Simulation summary

rigid-ion Morse (force field) predicts that MgZn6O7 (space group C2/m) (+2.4% uniaxial strain along [010], other dimensions held) has an elastic strain energy of 5.259 meV/atom and a uniaxial normal stress (compression negative) of 7.466 GPa.